crystal; symmetry; system; functional; remark; phonon-limited resistivity at 300 K [μΩ cm]; expt.
In1 Ir1 Rh1 Zr1; I4̄m2; -; DFT-PBEsol; -; 10.1; -
Al2 Cu1 Mo5; P4̄m2; -; DFT (r2SCAN); -; 102.3; -
Hf1 Mg1 Sb1; P4/nmm; -; DFT (r2SCAN); -; 15.5; -
Mo1 Nb1 Ti1 Zn1; P4mm; -; DFT (r2SCAN); -; 42.1; -
Pt1 Rh2; I4/mmm; -; DFT-PBEsol; -; 6.3; -
Al1 Au1 Ca1 Sr1; Amm2; in the unit cell of SrCaAuZn; DFT-PBEsol; -; 34.7; -
Ag3 Al1; Pmm2; -; DFT (r2SCAN); -; 6.5; Ag3 Al1 (P4332): resistivity = 36.4 μΩ cm (298 K)
TiVRuC; P-3m1; -; DFT (r2SCAN); -; 50.3; -
Ag1 Hf1 Zn2; F4̄3m; -; DFT-PBEsol; -; 20.9; -
TiSnTe; P4/nmm; -; DFT (r2SCAN); doubtful; 61.3; -
Ga2 Zn1 Zr1; P4/mmm; -; DFT-PBEsol; -; 7.4; -
CaLaTeSe; R3m; -; DFT-PBEsol; -; 39.3; -
C1 Ti2; P3̄m1; -; DFT-PBEsol; -; 21.7; -
Mo4 N6 V1 Zr1; R3; in the unit cell of ZrNb₄VN₆; DFT-PBEsol; -; 49.6; -
Cu2 Ga2 Mg1 Y1; P3̄m1; in the unit cell of MgYIr₂Ga₂; DFT-PBEsol; -; 20.2; -
C1 Si3; P3m1; -; DFT-PBEsol; -; 57.5; -
Rh2 Sn1 Ti1; I4/mmm; -; DFT-PBEsol; -; 42.7; -
TiZr; P21/m; on the lattice of TiTa; DFT-PBEsol; doubtful; 83.3; -
Mg3Cu2; P-3m1; -; DFT-PBEsol; -; 6.9; -
Ga1 La2 Sn1; Amm2; in the unit cell of Sr₂GaSn; DFT (r2SCAN); -; 118.8; -
Al1 Au5 Li1; P4/mmm; -; DFT (r2SCAN); -; 9.1; -
Al1 Sb2 Ti6; P6̄2m; in the unit cell of Ti₆SnSb₂; DFT-PBEsol; doubtful; 70.5; -
C2 Sn2 Ti3 V1; P3m1; -; DFT-PBEsol; -; 22.6; -
Cu3 Ti1; P6₃/mmc; -; DFT-PBEsol; -; 39.7; -